SrInClBr2 (space group P21/m), (010) surface, 11.8 Å film | PBEsol | surface energy σ 0.20 J m⁻²
RuRh2NiAl4 (space group #38), substitutional Co impurity at the Ni site, 1/4 substitution | SOGGA | DOS near EF (about ±0.4 eV) 0.282 states/eV per atom
HfZrCS (space group #164), neutral missing S atom, 32-atom supercell | r²SCAN | DOS near EF (about ±0.4 eV) 0.255 states/eV per atom
RbLiTe (space group #129) | HSE06 | unit cell dimension a 4.946 Å | lattice constant c 7.956 Å
Mo3B2 (space group #127), substitutional Sc impurity at the Mo site (6-fold site), 1/18 substitution | MACE-MPA-0 (machine-learned potential) | substitution energy -0.76 eV
Ta2S3 (space group #182), substitutional Hf impurity at the Ta site (site 1 of 3), 1/24 substitution | PBEsol | DOS near EF (about ±0.4 eV) 0.437 states/eV per atom
MgHgS2 (space group Pmn21) | r²SCAN | enthalpy of formation -0.92 eV per atom
Ti4Nb3 (space group P21/m), neutral Ti-on-Nb antisite (site 2 of 3), 28-atom cell | PBEsol | DOS near EF (about ±0.4 eV) 1.579 states/eV per atom
RhPt2Zn (space group #139), (100) surface, film thickness 3.8 Å | WC | net spin moment 0.00 Bohr magnetons per atom
Ti5TaRu6 (space group #71), (001) surface, film thickness 13.0 Å | r²SCAN+SOC | work function 4.55 eV
PtGe2, (110) film, about 11 Å thick, with Ni for the outermost Pt | r²SCAN | work function 4.75 eV
PtAuGa2 (space group Pmc21) | r²SCAN | Debye characteristic temperature from elastic data 237.2 K
cotunnite-type MnF2 (space group #62), neutral missing Mn atom, 24-atom supercell | r²SCAN+rVV10 (remark: not the ground state) | total spin magnetic moment of the cell 33 Bohr magnetons | maximum local spin moment 4.373 Bohr magnetons
MgSc2GeO6 (space group #146), neutral interstitial O, 40-atom supercell, referenced to the pure elements | PBEsol | formation enthalpy 1.65 eV
CaTi2WO8 (space group #12), (100) surface, film thickness 10.5 Å | optB86b-vdW | ionization energy 6.93 eV
delafossite PdCoO2 (space group R-3m) | PBEsol | DOS near EF (about ±0.4 eV) 0.317 states/eV per atom
Rb2TcCl6 (space group Fm-3m), neutral Cl vacancy, 36-atom cell, from the pure elements | LDA | formation enthalpy 2.85 eV
SrCaCu2P2 (space group P-3m1), (11-20) surface, 4.0 Å film | HSE06 | theoretical smallest valence-to-conduction band gap at the same k-point 1.665 eV
Ti2Fe (space group #139), (110) surface, film thickness 8.3 Å | PBEsol | DOS near EF (about ±0.2 eV) 0.869 states/eV per atom
TaRuCo (space group #194) | PBEsol+DMFT | maximum PM-phase persistent d-shell moment 0.106 Bohr magnetons | largest unscreened (instantaneous) d-shell local moment 1.489 Bohr magnetons | QP mass enhancement 1.213
Zn5NiSe8 (space group #216) | r²SCAN | DOS near EF (about ±0.4 eV) 0.706 states/eV per atom
AlGeS3 (space group P-31m) | rev-vdW-DF2 | absorption edge at α = 10 μm⁻¹ 2.327 eV | optical reflectivity at a wavelength of 589 nm 30.47 % | refractive index at 589 nm 3.451 | absorption index k at 589 nm 0.200 | refractive index at 193 nm 2.307 | absorption index k at 193 nm 2.163
K2YO6I (space group Fm-3m), (110) surface, 5.8 Å film | HSE12 | ionization energy 7.00 eV
CaPtGa (space group #187), (11-20) surface, film thickness 8.6 Å | r²SCAN+SOC | DOS near EF (about ±0.2 eV) 0.528 states/eV per atom